Calculated properties

| crystal | case | method | remark | result |
|---|---|---|---|---|
| the aqueous cleavage of the Ge-O bond of Ge(OH)3-OSiH3 (a cluster model of SiGe's oxide) by HF2⁻ | 6 further explicit waters, etchant at 1 mol/L, associative path | LC-ωPBE-D3(BJ)/SMD//B3LYP-D4 | this method missed its lab check | G(reactant complex) − G(separated reactants) at 25 °C 17.2 kJ mol⁻¹; first transition-state free energy referenced to the reactants at infinite separation (germanium–fluorine bond formation, 25 °C) 34.9 kJ mol⁻¹; ΔG(INT) vs. separated reactants (adduct, 25 °C) 18.5 kJ mol⁻¹; ΔG‡ of the second TS (Ge–O scission with H transfer, 25 °C) measured from the separated reactants 43.2 kJ mol⁻¹; ΔG of the product complex vs. separated reactants (25 °C) 6.4 kJ mol⁻¹ |
| H3O⁺-assisted cleavage of the Si–Ge bond by HF in water for the SiH2(GeH3)-GeH3 cluster model of SiGe | 3 additional explicit water molecules, 1 M preassociated etchant, associative pathway | PBE0-D3(BJ)/SMD//B3LYP-D4 | this method missed its lab check | G(reactant complex) − G(separated reactants) at 25 °C 24.8 kJ mol⁻¹; Gibbs free energy of the first intermediate (adduct) relative to the separated reactants at 25 °C 112.4 kJ mol⁻¹; relative Gibbs energy ΔG of INT2 (bond cleaved, incoming group bound to the central atom, 25 °C, separated reactants as zero) 136.7 kJ mol⁻¹; ΔG of the product complex vs. separated reactants (25 °C) -17.5 kJ mol⁻¹ |
| GeH(GeH3)2-GeH3/H2O etch reaction (germanium cluster model, Ge-Ge bond breaking, NH3-assisted, aqueous) | extra explicit H2O: 3, etchant: 1 mol/L, pathway: direct, no adduct | r²SCAN-D4/SMD//B3LYP-D4 | this method missed its lab check | G(reactant complex) − G(separated reactants) at 25 °C 26.3 kJ mol⁻¹; Gibbs free energy change from the separated reactants to the bond-cleaved intermediate bearing a new group on the central atom at 25 °C 116.8 kJ mol⁻¹; Gibbs free energy of the second transition state (H transfer) relative to the separated reactants at 25 °C 124.4 kJ mol⁻¹; ΔG of the product complex vs. separated reactants (25 °C) 49.2 kJ mol⁻¹ |
| breaking of the Si-O bond in a cluster model of SiO2, Si(OH)3-OSi(OH)3, on reaction with H3PO4 in the aqueous phase | 3 added explicit waters, c(etchant) = 1 mol/L, along the associative path | r²SCAN-D4/SMD//B3LYP-D4 | this method missed its lab check | G(reactant complex) − G(separated reactants) at 25 °C -9.5 kJ mol⁻¹ |
| Si-Si scission of SiH2(NH2)-SiH3 by HF, aqueous phase, Si-rich SiN_x cluster model | 3 added explicit waters, c(etchant) = 1 mol/L, along the associative path | r²SCAN-D4/SMD//B3LYP-D4 | this method missed its lab check | G(reactant complex) − G(separated reactants) at 25 °C 7.8 kJ mol⁻¹; first transition-state free energy referenced to the reactants at infinite separation (silicon–fluorine bond formation, 25 °C) 16.1 kJ mol⁻¹; Gibbs free energy of the first intermediate (adduct) relative to the separated reactants at 25 °C -38.0 kJ mol⁻¹; Gibbs energy ΔG of the 2nd intermediate (addition complex) relative to the infinitely separated reactants at 25 °C 6.6 kJ mol⁻¹; Gibbs free energy of TS3 relative to separated reactants (Si–Si cleavage, 25 °C) 43.3 kJ mol⁻¹; Gibbs free energy of intermediate 3 (bond cleaved, new group on the central atom) relative to the separated reactants at 25 °C 27.3 kJ mol⁻¹ |
| the aqueous cleavage of the Zr-N bond of ZrF3-NH2 (a cluster model of the oxidised surface of a nitride of Zr) by HCl | 3 further explicit waters, etchant at 1 mol/L, its parts already together, a path on which the metal first binds the new group | DLPNO-CCSD(T)/CBS//B3LYP-D4 plus ωB97M-V/SMD solvation | this method missed its lab check; includes the metal's uptake of water; the metal may hold too few waters | G(reactant complex) − G(separated reactants) at 25 °C -175.3 kJ mol⁻¹; first transition-state free energy referenced to the reactants at infinite separation (zirconium–chlorine bond formation, 25 °C) -146.4 kJ mol⁻¹; relative free energy of the pre-cleavage intermediate carrying a new non-aqua ligand on the metal (25 °C, sum of isolated reactants set to zero) -177.0 kJ mol⁻¹; ΔG‡ of the second TS (Zr–N scission with H transfer, 25 °C) measured from the separated reactants -133.5 kJ mol⁻¹; ΔG of the product complex vs. separated reactants (25 °C) -188.9 kJ mol⁻¹ |
| the aqueous cleavage of the Si-O bond of Si(OSiH3)(OH)2-OSiH3 (a cluster model of SiO2) by F⁻ | no further explicit waters, etchant at 1 mol/L, associative path | ωB97M-V/C-PCM//B3LYP-D4 | this method missed its lab check; with so few waters the separated reactants lie too high, so the etchant seems too reactive | G(reactant complex) − G(separated reactants) at 25 °C -38.3 kJ mol⁻¹; first transition-state free energy referenced to the reactants at infinite separation (silicon–fluorine bond formation, 25 °C) -25.2 kJ mol⁻¹; ΔG(INT) vs. separated reactants (adduct, 25 °C) -49.3 kJ mol⁻¹; Gibbs free energy of TS2 (Si–O bond cleavage) relative to the separated reactants at 25 °C -9.5 kJ mol⁻¹; ΔG of the product complex vs. separated reactants (25 °C) -25.8 kJ mol⁻¹ |
| H2SO4-facilitated splitting of the Si–N linkage of Si(NHSiH3)2(OH)-NHSiH3 (a molecular model of silicon nitride) by water in aqueous media | 3 additional explicit water molecules, 1 M preassociated etchant, associative pathway | r²SCAN-D4/SMD//B3LYP-D4 | this method missed its lab check | G(reactant complex) − G(separated reactants) at 25 °C 7.7 kJ mol⁻¹ |
| breaking of the Si-N bond by F⁻(aq) in silicon nitride modeled as the cluster Si(NH2)3-NH2 | 6 added explicit waters, c(etchant) = 1 mol/L, along the associative path | PBE0-D3(BJ)/SMD//B3LYP-D4 | this method missed its lab check | G(reactant complex) − G(separated reactants) at 25 °C 4.0 kJ mol⁻¹; first transition-state free energy referenced to the reactants at infinite separation (silicon–fluorine bond formation, 25 °C) 42.1 kJ mol⁻¹; Gibbs free energy of the first intermediate (adduct) relative to the separated reactants at 25 °C 31.1 kJ mol⁻¹; Gibbs free energy of the second transition state (H transfer) relative to the separated reactants at 25 °C 23.5 kJ mol⁻¹; Gibbs energy ΔG of the 2nd intermediate (addition complex) relative to the infinitely separated reactants at 25 °C 9.1 kJ mol⁻¹; relative Gibbs energy of TS3 (Si-N scission, 25 °C, separated reactants = 0) 32.3 kJ mol⁻¹ |
| Si–O bond rupture in Si(OH)3-OH on reaction with HF in aqueous medium | 6 added explicit waters, c(etchant) = 1 mol/L, along the associative path | r²SCAN-D4/SMD//B3LYP-D4 | this method missed its lab check | G(reactant complex) − G(separated reactants) at 25 °C 8.8 kJ mol⁻¹; first transition-state free energy referenced to the reactants at infinite separation (silicon–fluorine bond formation, 25 °C) 49.5 kJ mol⁻¹; Gibbs free energy of the first intermediate (adduct) relative to the separated reactants at 25 °C 29.6 kJ mol⁻¹; Gibbs energy ΔG of the 2nd intermediate (addition complex) relative to the infinitely separated reactants at 25 °C 18.0 kJ mol⁻¹; relative Gibbs energy of TS3 (Si-O scission, 25 °C, separated reactants = 0) 24.6 kJ mol⁻¹; ΔG of the product complex vs. separated reactants (25 °C) -7.6 kJ mol⁻¹ |
| breaking of the In-As bond in a cluster model of InAs, In(OH)2(H2O)-AsH2, on reaction with HF in the aqueous phase | explicit solvation +1 H₂O, etchant 1 mol·L⁻¹, initial binding of the incoming group at the metal | PBE0-D3(BJ)/SMD//B3LYP-D4 | this method missed its lab check; includes the metal's uptake of water; the metal may hold too few waters | G(reactant complex) − G(separated reactants) at 25 °C -18.6 kJ mol⁻¹; first transition-state free energy with respect to infinitely separated reactants (indium–fluorine bond formation and hydrogen transfer, 25 °C) 9.8 kJ mol⁻¹; Gibbs energy change at 25 °C from the separated reactants to the first intermediate (bond uncleaved, metal bearing a new group other than water) -34.3 kJ mol⁻¹; ΔG(TS2, 3 H transfers) vs. separated reactants at 25 °C 58.7 kJ mol⁻¹; Gibbs free energy of the second intermediate (bond intact, new non-water ligand on the metal) relative to the separated reactants at 25 °C 28.4 kJ mol⁻¹; relative Gibbs energy of TS3 (In-As scission, 25 °C, separated reactants = 0) 40.7 kJ mol⁻¹ |
| the aqueous cleavage of the Si-Ge bond of Si(OH)2-Ge on an edge of a ten-atom cage cut from silicon and capped with H, as on a (100) face, with Si elsewhere (a cluster model of SiGe) by HF2⁻ | 3 further explicit waters, etchant at 1 mol/L, associative path | LC-ωPBE-D3(BJ)/SMD//B3LYP-D4 | this method missed its lab check | G(reactant complex) − G(separated reactants) at 25 °C 15.8 kJ mol⁻¹; first transition-state free energy referenced to the reactants at infinite separation (silicon–fluorine bond formation, 25 °C) 52.4 kJ mol⁻¹; Gibbs free energy of the first intermediate (adduct) relative to the separated reactants at 25 °C 38.6 kJ mol⁻¹; Gibbs free energy of TS2 (Si–Ge bond cleavage) relative to the separated reactants at 25 °C 50.3 kJ mol⁻¹; relative Gibbs energy ΔG of INT2 (bond cleaved, incoming group bound to the central atom, 25 °C, separated reactants as zero) 34.2 kJ mol⁻¹; ΔG(TS3, H transfer) vs. separated reactants at 25 °C 43.4 kJ mol⁻¹ |
| the aqueous cleavage of the Si-Ge bond of SiH2(GeH3)-GeH3 (a cluster model of SiGe) by OH⁻ | 4 further explicit waters, etchant at 1 mol/L, associative path | r²SCAN-D4/SMD//B3LYP-D4 | this method missed its lab check | G(reactant complex) − G(separated reactants) at 25 °C 29.4 kJ mol⁻¹; first transition-state free energy referenced to the reactants at infinite separation (silicon–oxygen bond formation, 25 °C) 52.9 kJ mol⁻¹; Gibbs free energy of the first intermediate (adduct) relative to the separated reactants at 25 °C 29.7 kJ mol⁻¹; relative Gibbs energy ΔG of INT2 (bond cleaved, incoming group bound to the central atom, 25 °C, separated reactants as zero) 18.3 kJ mol⁻¹; ΔG(TS3, H transfer) vs. separated reactants at 25 °C 17.0 kJ mol⁻¹; ΔG of the product complex vs. separated reactants (25 °C) -55.7 kJ mol⁻¹ |
| aqueous-phase Zn–O bond scission by H3PO4 in the Zn(OH)(H2O)2–OZn(OH)(H2O)2 cluster model of In-, Ga-, Zn- or Sn-based oxides (IGZO, ITO, etc.) | with 3 extra explicit water molecules and 1 M etchant, route where the new group first attaches to the metal | ωB97M-V/C-PCM//B3LYP-D4 | this method missed its lab check; includes the metal's uptake of water; the metal may hold too few waters; forms with a further bridge, which can be much lower, were left out | G(reactant complex) − G(separated reactants) at 25 °C -72.4 kJ mol⁻¹; first transition-state free energy referenced to the reactants at infinite separation (zinc–oxygen bond formation, 25 °C) -67.7 kJ mol⁻¹; Gibbs free energy of TS2 (Zn–O bond cleavage) relative to the separated reactants at 25 °C -61.1 kJ mol⁻¹; ΔG of the product complex vs. separated reactants (25 °C) -76.9 kJ mol⁻¹ |
| aqueous In-O scission with HF2⁻ as the etching species (InCl2(H2O)-OIn(OH)2(H2O) cluster for In2O3) | with 3 extra explicit water molecules and 1 M etchant, route where the new group first attaches to the metal | r²SCAN-D4/SMD//B3LYP-D4 | this method missed its lab check; includes the metal's uptake of water; the metal may hold too few waters; forms with a further bridge, which can be much lower, were left out | G(reactant complex) − G(separated reactants) at 25 °C -69.7 kJ mol⁻¹; first transition-state free energy referenced to the reactants at infinite separation (indium–fluorine bond formation, 25 °C) -57.2 kJ mol⁻¹; Gibbs energy change at 25 °C from the separated reactants to the first intermediate (bond uncleaved, metal bearing a new group other than water) -86.4 kJ mol⁻¹; free energy of the second transition state (formation of the In–F bond) relative to the isolated reactants at 25 °C -57.4 kJ mol⁻¹; Gibbs free energy of the second intermediate (bond intact, new non-water ligand on the metal) relative to the separated reactants at 25 °C -94.9 kJ mol⁻¹; G(TS3, 2 H transfers) − ΣG(isolated reactants) at 25 °C -66.3 kJ mol⁻¹ |
| Si-Si cleavage reaction between F⁻(aq) and the Si(SiH3)F2-SiH3 cluster model of silicon | 1 extra explicit H2O, 1 M etchant, associative mechanism | ωB97M-V/SMD//B3LYP-D4 | this method missed its lab check; with so few waters the separated reactants lie too high, so the etchant seems too reactive | G(reactant complex) − G(separated reactants) at 25 °C 27.7 kJ mol⁻¹; Gibbs free energy of the first intermediate (adduct) relative to the separated reactants at 25 °C -56.0 kJ mol⁻¹; relative Gibbs energy ΔG of INT2 (bond cleaved, incoming group bound to the central atom, 25 °C, separated reactants as zero) 2.7 kJ mol⁻¹; ΔG of the product complex vs. separated reactants (25 °C) -168.5 kJ mol⁻¹ |
| HF-assisted oxidation by H2O2 in water of the Ge-Si bond in a GeH(SiH3)2-SiH3 cluster representing SiGe | 1 mol dm⁻³ preassociated etchant, 3 further water molecules treated explicitly, oxidation in more than one elementary step | r²SCAN-D4/SMD//B3LYP-D4 | this method missed its lab check | G(reactant complex) − G(separated reactants) at 25 °C 26.0 kJ mol⁻¹; ΔG(INT) vs. separated reactants (bond intact, 25 °C) 100.1 kJ mol⁻¹; Gibbs energy of the second transition state relative to the separated reactants (Ge-O forms, Ge-Si breaks, O-O breaks and 2 H transfers, 25 °C) 85.3 kJ/mol; ΔG of the product complex vs. separated reactants (25 °C) -384.8 kJ mol⁻¹ |
| Si-O bond breaking by H2F3⁻ (aqueous, SiO_xN_y cluster model Si(NH2)(OH)2-OSiH3) | 3 added explicit waters, c(etchant) = 1 mol/L, along the associative path | r²SCAN-D4/SMD//B3LYP-D4 | this method missed its lab check | G(reactant complex) − G(separated reactants) at 25 °C -16.3 kJ mol⁻¹; first transition-state free energy referenced to the reactants at infinite separation (silicon–fluorine bond formation, 25 °C) 10.4 kJ mol⁻¹; Gibbs free energy of the first intermediate (adduct) relative to the separated reactants at 25 °C -48.6 kJ mol⁻¹; G_rel of the second TS (H transfer and Si–F bond formation, 25 °C, zero at the isolated reactants) -7.5 kJ mol⁻¹; Gibbs energy ΔG of the 2nd intermediate (addition complex) relative to the infinitely separated reactants at 25 °C -30.9 kJ mol⁻¹; ΔG(TS3, H transfer) vs. separated reactants at 25 °C -26.2 kJ mol⁻¹ |
| aqueous Si-Ge scission with NH2O⁻ as the etching species (SiH3-GeH3 cluster for SiGe) | 3 added explicit waters, c(etchant) = 1 mol/L, along the associative path | r²SCAN-D4/SMD//B3LYP-D4 | this method missed its lab check | G(reactant complex) − G(separated reactants) at 25 °C 28.2 kJ mol⁻¹; first transition-state free energy referenced to the reactants at infinite separation (silicon–oxygen bond formation, 25 °C) 32.2 kJ mol⁻¹; Gibbs free energy of the first intermediate (adduct) relative to the separated reactants at 25 °C 3.8 kJ mol⁻¹; relative Gibbs energy ΔG of INT2 (bond cleaved, incoming group bound to the central atom, 25 °C, separated reactants as zero) 16.4 kJ mol⁻¹; ΔG(TS3, H transfer) vs. separated reactants at 25 °C 42.1 kJ mol⁻¹; ΔG of the product complex vs. separated reactants (25 °C) -53.6 kJ mol⁻¹ |
| the aqueous cleavage of the Si-O bond of Si(OSiH3)2(OH)-OH (a cluster model of SiO2) by H2F3⁻ | 3 further explicit waters, etchant at 1 mol/L, associative path | r²SCAN-D4/SMD//B3LYP-D4 | this method missed its lab check | G(reactant complex) − G(separated reactants) at 25 °C 2.6 kJ mol⁻¹; first transition-state free energy with respect to infinitely separated reactants (silicon–fluorine bond formation and hydrogen transfer, 25 °C) 46.0 kJ mol⁻¹; ΔG(INT) vs. separated reactants (adduct, 25 °C) 15.0 kJ mol⁻¹; Gibbs free energy of TS2 (Si–O bond cleavage) relative to the separated reactants at 25 °C 24.4 kJ mol⁻¹; ΔG of the product complex vs. separated reactants (25 °C) 2.2 kJ mol⁻¹ |
| the aqueous cleavage of the Si-N bond of SiF3-N(SiH3)2 (a cluster model of silicon nitride) by HF2⁻ | no further explicit waters, etchant at 1 mol/L, associative path | ωB97M-V/C-PCM//B3LYP-D4 | this method missed its lab check; with so few waters the separated reactants lie too high, so the etchant seems too reactive | G(reactant complex) − G(separated reactants) at 25 °C 28.7 kJ mol⁻¹; Gibbs free energy of the first intermediate (adduct) relative to the separated reactants at 25 °C -34.1 kJ mol⁻¹; G_rel of the second TS (H transfer and Si–F bond formation, 25 °C, zero at the isolated reactants) 20.5 kJ mol⁻¹; Gibbs energy ΔG of the 2nd intermediate (addition complex) relative to the infinitely separated reactants at 25 °C -77.7 kJ mol⁻¹; relative Gibbs energy of TS3 (Si-N scission, 25 °C, separated reactants = 0) -69.1 kJ mol⁻¹; ΔG of the product complex vs. separated reactants (25 °C) -81.5 kJ mol⁻¹ |
| breaking of the Si-Ge bond in a cluster model of SiGe, Si(GeH3)(OH)2-GeH3, on reaction with HF in the aqueous phase | 4 added explicit waters, c(etchant) = 1 mol/L, along the associative path | PBE0-D3(BJ)/SMD//B3LYP-D4 | this method missed its lab check | G(reactant complex) − G(separated reactants) at 25 °C 17.3 kJ mol⁻¹; relative Gibbs free energy of TS1 (Si-F bond forming and 3 H transfers, 25 °C, separated reactants set to zero) 54.7 kJ mol⁻¹; Gibbs free energy of the first intermediate (adduct) relative to the separated reactants at 25 °C 46.2 kJ mol⁻¹; Gibbs free energy of TS2 (Si–Ge bond cleavage) relative to the separated reactants at 25 °C 51.1 kJ mol⁻¹; relative Gibbs energy ΔG of INT2 (bond cleaved, incoming group bound to the central atom, 25 °C, separated reactants as zero) 38.3 kJ mol⁻¹; ΔG of the product complex vs. separated reactants (25 °C) -76.8 kJ mol⁻¹ |
| the aqueous cleavage of the Si-O bond of SiF3-OAl(OH)2(H2O) (a cluster model of a silicate of Al) by F⁻ | 3 further explicit waters, etchant at 1 mol/L, associative path | LC-ωPBE-D3(BJ)/SMD//B3LYP-D4 | this method missed its lab check; includes the metal's uptake of water; the metal may hold too few waters; forms with a further bridge, which can be much lower, were left out | G(reactant complex) − G(separated reactants) at 25 °C -12.7 kJ mol⁻¹; first transition-state free energy referenced to the reactants at infinite separation (silicon–fluorine bond formation, 25 °C) 6.2 kJ mol⁻¹; Gibbs free energy of the first intermediate (adduct) relative to the separated reactants at 25 °C -23.0 kJ mol⁻¹; Gibbs free energy of the second transition state (H transfer) relative to the separated reactants at 25 °C -10.1 kJ mol⁻¹; Gibbs energy ΔG of the 2nd intermediate (addition complex) relative to the infinitely separated reactants at 25 °C -15.7 kJ mol⁻¹; Gibbs energy of the third activated complex (Si-O bond forming) minus the summed Gibbs energies of the individual reactants at 25 °C -0.9 kJ mol⁻¹ |
| splitting of SiH(OH)2-GeH3 (model cluster for SiGe) at its Si–Ge bond by the OH⁻ anion together with the N(CH3)4⁺ cation in aqueous medium | 3 additional explicit water molecules, 1 M preassociated etchant, associative pathway | LC-ωPBE-D3(BJ)/SMD//B3LYP-D4 | this method missed its lab check | G(reactant complex) − G(separated reactants) at 25 °C -10.4 kJ mol⁻¹; relative Gibbs free energy of TS1 (Si-O bond forming and 2 H transfers, 25 °C, separated reactants set to zero) 34.7 kJ mol⁻¹; Gibbs free energy of the first intermediate (adduct) relative to the separated reactants at 25 °C 11.7 kJ mol⁻¹; relative Gibbs energy ΔG of INT2 (bond cleaved, incoming group bound to the central atom, 25 °C, separated reactants as zero) -30.8 kJ mol⁻¹; ΔG(TS3, H transfer) vs. separated reactants at 25 °C -21.6 kJ mol⁻¹; ΔG of the product complex vs. separated reactants (25 °C) -103.7 kJ mol⁻¹ |
| acid attack by aqueous H3O⁺ on the silicon nitride model cluster Si(NH2)3-NH2 with hydrolysis of its Si–N bond | 4 added explicit waters, c(etchant) = 1 mol/L, along the associative path | ωB97M-V/SMD//B3LYP-D4 | this method missed its lab check | G(reactant complex) − G(separated reactants) at 25 °C -29.0 kJ mol⁻¹; first transition-state free energy referenced to the reactants at infinite separation (silicon–oxygen bond formation, 25 °C) -9.6 kJ mol⁻¹; Gibbs energy ΔG of the 2nd intermediate (addition complex) relative to the infinitely separated reactants at 25 °C -13.6 kJ mol⁻¹; Int3 adduct free energy vs. free reactants (25 °C) -94.1 kJ mol⁻¹; free energy ΔG of the fourth reaction intermediate referenced to infinitely separated reactants (adduct, 25 °C) -94.8 kJ mol⁻¹; ΔG‡ of TS4 (Si–N bond scission) measured from the separated reactants at 25 °C -56.9 kJ mol⁻¹ |
| acid attack by aqueous H3O⁺ on the silicon nitride model cluster Si(NH2)2(OH)-NHSiH3 with hydrolysis of its Si–N bond | 4 added explicit waters, c(etchant) = 1 mol/L, along the associative path | ωB97M-V/C-PCM//B3LYP-D4 | this method missed its lab check | G(reactant complex) − G(separated reactants) at 25 °C -26.8 kJ mol⁻¹; first transition-state free energy referenced to the reactants at infinite separation (silicon–oxygen bond formation, 25 °C) -4.5 kJ mol⁻¹; Gibbs free energy of the first intermediate (adduct) relative to the separated reactants at 25 °C -24.1 kJ mol⁻¹; Gibbs energy ΔG of the 2nd intermediate (addition complex) relative to the infinitely separated reactants at 25 °C -5.7 kJ mol⁻¹; Int3 adduct free energy vs. free reactants (25 °C) -66.8 kJ mol⁻¹; Gibbs energy of the Si–O bond-forming transition state TS4 referenced to infinitely separated reactants at 25 °C -18.2 kJ mol⁻¹ |
| splitting of In(OH)2(H2O)-OIn(OH)2(H2O) (model cluster for In2O3) at its In–O bond by the HF2⁻ anion together with the NH4⁺ cation in aqueous medium | reactants plus 3 explicit H2O, preformed etchant complex conc. 1 M, incoming group attaches to the metal first | ωB97M-V/SMD//B3LYP-D4 | this method missed its lab check; includes the metal's uptake of water; the metal may hold too few waters; forms with a further bridge, which can be much lower, were left out | G(reactant complex) − G(separated reactants) at 25 °C -74.8 kJ mol⁻¹; Gibbs energy change at 25 °C from the separated reactants to the first intermediate (bond uncleaved, metal bearing a new group other than water) -90.6 kJ mol⁻¹; free energy of the second transition state (formation of the In–F bond) relative to the isolated reactants at 25 °C -61.9 kJ mol⁻¹; Gibbs free energy of the second intermediate (bond intact, new non-water ligand on the metal) relative to the separated reactants at 25 °C -93.2 kJ mol⁻¹; relative Gibbs energy of TS3 (In-O scission, 25 °C, separated reactants = 0) -55.5 kJ mol⁻¹ |
| breaking of the Si-O bond in a cluster model of SiGe, SiH2(GeH3)-OH, on reaction with HF in the aqueous phase | 3 added explicit waters, c(etchant) = 1 mol/L, along the associative path | LC-ωPBE-D3(BJ)/SMD//B3LYP-D4 | this method missed its lab check | G(reactant complex) − G(separated reactants) at 25 °C 21.4 kJ mol⁻¹; Gibbs free energy of the first intermediate (adduct) relative to the separated reactants at 25 °C 57.4 kJ mol⁻¹; Gibbs energy ΔG of the 2nd intermediate (addition complex) relative to the infinitely separated reactants at 25 °C 11.5 kJ mol⁻¹; ΔG of the product complex vs. separated reactants (25 °C) 13.8 kJ mol⁻¹ |
| the aqueous oxidation of the Si-Ge bond of SiH(GeH3)2-GeH3 (a cluster model of SiGe) by H2O2 with HF | 3 further explicit waters, etchant at 1 mol/L, its parts already together, multistep oxidation | PBE0-D3(BJ)/SMD//B3LYP-D4 | this method missed its lab check | G(reactant complex) − G(separated reactants) at 25 °C 20.5 kJ mol⁻¹; relative Gibbs free energy of TS1 (Si-O bond forming and 2 H transfers, 25 °C, separated reactants set to zero) 121.5 kJ mol⁻¹; ΔG(INT) vs. separated reactants (adduct, 25 °C) 121.1 kJ mol⁻¹; free energy of the second TS referenced to infinitely separated reactants (Ge–O forms, Si–Ge breaks, O–O breaks, 2 H transfers) at 25 °C 122.1 kJ mol⁻¹; ΔG of the product complex vs. separated reactants (25 °C) -379.2 kJ mol⁻¹ |
| the aqueous cleavage of the Si-O bond of Si(OH)3-OH by acid hydrolysis with H3O⁺ | 1 further explicit water, etchant at 1 mol/L, associative path | LC-ωPBE-D3(BJ)/SMD//B3LYP-D4 | this method missed its lab check; with so few waters the separated reactants lie too high, so the etchant seems too reactive | G(reactant complex) − G(separated reactants) at 25 °C 24.2 kJ mol⁻¹; ΔG(INT) vs. separated reactants (adduct, 25 °C) 58.7 kJ mol⁻¹; ΔG of the product complex vs. separated reactants (25 °C) 24.4 kJ mol⁻¹ |
| the aqueous cleavage of the Hf-N bond of Hf(OH)3-NH2 (a cluster model of the oxidised surface of a nitride of Hf) by OH⁻ | 3 further explicit waters, etchant at 1 mol/L, hydrolysis | DLPNO-CCSD(T)/CBS//B3LYP-D4 plus ωB97M-V/SMD solvation | this method missed its lab check; includes the metal's uptake of water; the metal may hold too few waters | G(reactant complex) − G(separated reactants) at 25 °C -149.7 kJ mol⁻¹; relative Gibbs free energy of the Hf–N cleavage TS at 25 °C (separated reactants = 0) -99.6 kJ mol⁻¹; ΔG of the product complex vs. separated reactants (25 °C) -132.9 kJ mol⁻¹ |
| the aqueous cleavage of the Si-N bond of Si(OH)3-NHSiH3 (a cluster model of silicon nitride) by acid hydrolysis with H3O⁺ | 6 further explicit waters, etchant at 1 mol/L, associative path | r²SCAN-D4/SMD//B3LYP-D4 | this method missed its lab check | G(reactant complex) − G(separated reactants) at 25 °C 10.1 kJ mol⁻¹; first transition-state free energy referenced to the reactants at infinite separation (silicon–oxygen bond formation, 25 °C) 35.2 kJ mol⁻¹; ΔG(INT) vs. separated reactants (adduct, 25 °C) 13.9 kJ mol⁻¹; ΔG‡ of the second TS (Si–N scission with H transfer, 25 °C) measured from the separated reactants 26.9 kJ mol⁻¹; ΔG of the product complex vs. separated reactants (25 °C) -44.4 kJ mol⁻¹ |